Calculated properties

crystal & space group & case & method & remark & result \\
\hline
Au4ZnHgGe2S8 & Pm & - & DFT (PBEsol) & doubtful: the cell and its end members may not have kept one structure & enthalpy of mixing ΔH$_{mix}$ from the Pmn21 end members Au$_2$HgGeS$_4$ and Au$_2$ZnGeS$_4$ 3.445 meV per atom \\
AuSb2F12 & P-1 & neutral F vacancy (site 6 of 6), 30-atom cell, from the pure elements & r²SCAN+D3(BJ) & doubtful: it includes the strain energy of another functional's geometry & ΔE$_f$ 2.78 eV \\
PdGaO2 & R-3m & (11-20) surface, 8.8 Å film & DFT (PBEsol) & - & electronic DOS in a window of about ±0.2 eV centered on the Fermi energy 0.283 states/eV per atom \\
Ba1 O6 Sn4 Sr1 & Amm2 & - & DFT (r2SCAN) & - & atomic volume 19.8 A^3/atom \\
Al1 C3 Hf4 & P6$_3$/mmc & neutral H interstitial defect, 48-atom cell & DFT (r2SCAN) & - & electronic DOS in a window of about ±0.4 eV centered on the Fermi energy 0.189 states/eV per atom \\
Bi1 Sb1 Se1 Te2 & R$\bar{3}$m & two-dimensional structure, 1 layer & PBEsol+D3 & doubtful & valence band maximum below the vacuum level 5.16 eV \\
Sn1 Te4 Zr1 & - & two-dimensional structure & DFT (PBEsol) & - & workfunction 5.22 eV \\
Fe1 Pt3 & P6$_3$/mmc & - & hybrid DFT (HSE06) & - & theoretical electronic band gap 0.00 eV \\